Mo3Al in Pm-3n, K on Al's site by optB86b-vdW on r²SCAN geometries (remark: not checked against measurements) => dissolution energy of K with elemental bulk K and Al as reference states 8.02 eV
monoclinic hafnium dioxide in #14, hydrogen interstitial next to yttrium incorporated on the hafnium sublattice, net spin 1 μB at charge -1 and 0 μB at charge -2, in a metastable form at charge -2 by DD-r²SCAN (remark: one charge is never the lowest (negative U); the pair isn't bound at some charges) => mass-weighted displacement ΔQ between charge states -1 and -2 2.33 amu^½ Å, maximum ionic displacement between the -1 and -2 charge states 0.13 Å
non-crystalline Ga2O3, H atom (of a hydroxyl; nearest O at 0.963 and 2.44 Å; its O has Ga at 1.91 Å (which has 3 O), Ga at 2.00 Å (5 O)) at interstitial H (charge -1; as a hydroxyl; nearest metals Ga at 2.5 Å, Ga at 2.6 Å, Ga at 3.1 Å, Ga at 3.1 Å and Ga at 3.2 Å) by HSE06 on r²SCAN geometries (remark: such values missed their lab check, which had only other elements; a learned potential made the glass; metals trap two of the electrons; includes a lasting rearrangement of the glass) => ²H quadrupole coupling constant C_Q 0.308 MHz, η_Q 0.03
amorphous In-Zn-O with In:Zn = 1:5, O atom (bonded to 2 In and 2 Zn; 3.06 Å from the defect) at an O vacancy (charge 0; the missing O was bonded to 2 In and 2 Zn; nearest metals In at 1.2 Å, Zn at 2.0 Å, In at 2.5 Å, Zn at 2.7 Å and Zn at 3.6 Å) by r2SCAN (remark: not checked against measurements; a learned potential made the glass; with the core hole its sign may differ) => initial-state contribution to the O 1s binding energy shift from the average over O atoms in the defect-free film 0.53 eV, initial-state O 1s core-level binding energy shift relative to the same atom in the defect-free structure -0.12 eV
bare Ir(111) surface, band of the Al-Cl stretch of Cl bonded to Al and Ir (one mode per cell) at the reacting site after the step AlCl3 → AlCl2* + Cl*, 1.0 nm² cell by PBEsol (remark: the product may have lower forms) => mean bond distance of the stretching bonds 2.250 Å
third intermediate in the aqueous cleavage of the Si-O bond of Si(OH)F2-OSi(OH)3 (a cluster model of SiO2) by two HF, 3 further explicit waters, etchant at 1 mol/L, its parts already together, associative path; at this point: adduct by B3LYP-D4/C-PCM => Si–O_LG distance (LG: leaving group) 1.711 Å
amorphous SiO2 structure of typical density obtained via bond-switching moves, reaction Si-O + H2 → Si-H + H-O of one molecule with one Si-O bond, at one 1.61 Å bond picked as typical, with the attacked Si bonded to 4 O, and the leaving O to 2 Si at an angle of 146° to the bond, in the product by r²SCAN+rVV10 (remark: the glass is a bond-switching model) => Si···O separation of the attacked centre and the leaving atom 2.34 Å, distance between the attacked Si and the attacking H of the molecule 1.46 Å, distance between the attacking H of the molecule and the transferred H 3.14 Å, distance d(O–H) between the leaving and transferred atoms 0.97 Å
hydrogenated amorphous SiCN with 21 atomic percent hydrogen (simulated as Si46N32C26H28), reaction Si-C + H2 → Si-H + H-C of one molecule with one Si-C bond, mean over 3 typical bonds by r²SCAN+rVV10 (remark: barely checked against measurements; the glass is a bond-switching model; this glass's gap and easiest reactions may be those of defects; probably about 0.2 eV too low, to judge by coupled cluster on molecules) => saddle-point energy (isolated molecule + pristine glass taken as zero) 2.71 eV, E_TS − E(lowest state of the molecule beside the bond) 2.65 eV
glassy GeSe2, one NH3 molecule, at one cell's bottleneck, centred 2.56 Å from the nearest atom of the undisturbed glass, closest contact H to Se 2.45 Å, at the transition state by r²SCAN+rVV10 (remark: a learned potential made the glass; a lower path may be missing) => highest harmonic frequency from the guest-only partial Hessian 3470 cm⁻¹, 2nd largest harmonic wavenumber of the guest species with the host immobilized 3440 cm⁻¹, 3rd highest harmonic vibrational wavenumber of the guest in the rigid glass 3340 cm⁻¹, 4th highest harmonic normal-mode frequency of the gas species with the glass network fixed 1610 cm⁻¹, 5th highest harmonic normal-mode frequency of the gas species with the glass network fixed 1600 cm⁻¹, 6th highest harmonic normal-mode frequency of the gas species with the glass network fixed 1190 cm⁻¹
loss of one H atom from adsorbed HCOOH to the Mo(321) surface, leaving COOH* and H*, at a N(CH3)2 precoverage of 3.6 per nm², 1.11 nm² cell by harmonic transition-state theory on r²SCAN+rVV10//rev-vdW-DF2 (remark: the same calculation in rev-vdW-DF2 missed its lab check on clean surfaces' barriers; any barrier to entering the layer is left out) => log10 of the unblocked reaction probability per gas-surface encounter at 300 °C (no blocking by the layer) 0.0
gallium(III) nitride, silicon incorporated on the gallium sublattice next to manganese incorporated on the gallium sublattice, charge +1, Cs symmetry, local vibrational mode: the highest of 8, mainly a stretch of N-Si by RPBE at r²SCAN's lattice => ν_harm 800 cm⁻¹
otherwise clean GaAs(111)A-2×2, reaction H2(g) + CH3* → H* + CH4(g) (exchange with a surface group; the molecule's H atom bonds to the surface group's C atom, and the rest of the molecule stays on the surface) at a surface Ga atom, a neighbouring As bears H, 1.66 nm² cell by RPBE//r²SCAN+rVV10 (remark: not checked against measurements) => activation barrier from the adsorbed state 1.58 eV, saddle-point energy relative to the separated reactants 1.62 eV, E_a,rev (from adsorbed products) 2.01 eV, overall barrier height, largest energy difference between any state and a later, higher one, counting desorption 1.62 eV
gaseous InMe(OSiMe3), name: methyl(trimethylsiloxo)indium by binary-encounter-Bethe (BEB) theory on G0W0 levels//ωB97X-D3(BJ) (remark: not checked against measurements) => electron kinetic energy at the ionisation cross-section peak (E_peak) 72 eV
amorphous Ga-Zn-O with Ga:Zn = 1:2, O atom (neighbours Ga at 1.85 Å (which has 4 O), Zn at 1.93 Å (4 O), Zn at 1.94 Å (4 O)), defect-free, quenched sample 7, 1 eV broadening, energy scale calibrated to ZnO's measured peak by LAK with a full core hole on r²SCAN geometries (remark: such values missed their lab check; a learned potential made the glass) => oxygen K-edge photoabsorption onset (defined by σ reaching 0.25 Mb) 532.02 eV, center of gravity of the O K-edge absorption from 528 to 548 eV 538.35 eV, E_peak (O K-edge XAS, peak 1 of 2) 535.1 eV, E_peak (O K-edge XAS, 2nd of 2 peaks) 542.3 eV
polar orthorhombic (Pca21) HfO2 with Tb on 6.25% of the cation sites and compensating vacancies on 1.56% of the O sites, stress-free, one quasi-random Hf30Tb2O63 cell, uniform polarization reversal with the polar and spacer layers swapping roles by LDA (remark: not checked against measurements) => energy of the polarization-reversed state with respect to the starting state, for a fixed dopant arrangement 18.9 meV per formula unit, half the switched polarization along c 51.4 μC/cm²
cassiterite (stannic oxide), copper incorporated on the tin sublattice, net spin 3 μB at charge 0 and 2 μB at charge -1 by HISS (remark: the spin is unsure; such values missed their lab check) => 0 K emission peak width (FWHM) for capture of a CBM electron by the 0 charge state 0.52 eV